At the TASK level, V_O defect in the interface region of HfSiO4 on Si(001) (2.9 Å into the amorphous HfSiO4 from interface 2, the lower (001) face of Si against HfSiO4, at a site bonded to 3 Hf) (remark: one site in one model; one charge is only metastable; includes a wider rearrangement of the stack; the carrier is trapped on other atoms nearby; not converged with the cell's size; the same calculation in HSE06 missed its lab check) shows a transition level above valence band of Si (+1/0) of -0.40 eV.
According to DFT (r2SCAN), interstitial B near the interface of SiO2 on Si(001) (model 2) (0.6 Å into the Si from interface 1, bonded to 2 O + 1 Si at charge +1, bonded to 2 O + 1 Si at charge -1) (remark: one site in one model; includes a wider rearrangement of the stack; not converged with the cell's size; the same calculation in HSE06 missed its lab check) has a transition level above valence band of Si (+1/0) of 0.11 eV.
According to hybrid DFT (HSE06), a near-interface N vacancy complexed with 2 H atoms at Si3N4/Si(001) (3.7 Å into the amorphous Si3N4 from interface 1) (remark: one site in one model; the passivant doesn't stay bonded at the defect; the defect moves or rebonds away from this site; this method missed its lab check) has a transition level above valence band of Si (+1/-1) of 0.83 eV.
At the HISS level, O interstitial near the interfaces of Hf0.5Zr0.5O2 on SiO2 on Si(001) (0.9 Å into the amorphous SiO2 from interface 1, the upper (001) face of Si against SiO2, bonded to 2 Si at charge +1, bonded to 2 Si at charge -2) (remark: one site in one model; one charge is only metastable; its rebonding leaves an atom further out short of a bond; the defect moves or rebonds away from this site; not converged with the cell's size; its depth differs with its charge; the same calculation in HSE06 missed its lab check) shows a transition level above valence band of Si (+1/-2) of -0.05 eV and a transition level above valence band of Si (-1/-2) of -1.30 eV.
At the hybrid DFT (HSE06) level, a Si dangling bond (backed by three Si) with N in place of the Si near the interface of Si2N2O on Si(001) (1.0 Å into the Si from interface 2) (remark: one site in one model; one charge is only metastable; this method missed its lab check) shows a transition level above valence band of Si (0/-1) of 1.23 eV and a transition level above valence band of Si (-1/-2) of 1.48 eV.
At the hybrid DFT (HSE06) level, an O vacancy with 2 N in place of 2 O beside it near the interface of Al2O3 on Si(001) (0.2 Å into the amorphous Al2O3 from interface 1, the upper (001) face of Si against Al2O3) (remark: one site in one model; a metastable level; its rebonding leaves an atom further out short of a bond; its depth differs with its charge; this method missed its lab check) shows a transition level above valence band of Si (+1/0) of 0.41 eV and a transition level above valence band of Si (0/-1) of 0.45 eV.
At the hybrid DFT (HSE06) level, Ti on Si's site with added H near the interface of Si4O5N2 on Si(001) (3.1 Å into the Si from interface 1) (remark: one site in one model; not checked against measurements) shows a transition level above valence band of Si (0/-1) of 0.93 eV.
At the TASK level, a trivalent silicon center (three Si-Si back bonds) plus added sulfur near the (001) Si/HfO2 boundary (0.6 Å into the Si from interface 1, the upper (001) face of Si against HfO2) (remark: one site in one model; one charge is only metastable; a lower structure may be missing; the passivant also bonds to other atoms; the defect moves or rebonds away from this site; a nearby site is lower; a lower state of another sort isn't counted; includes a wider rearrangement of the stack; the same calculation in HSE06 missed its lab check) shows a transition level above valence band of Si (+1/0) of -0.57 eV.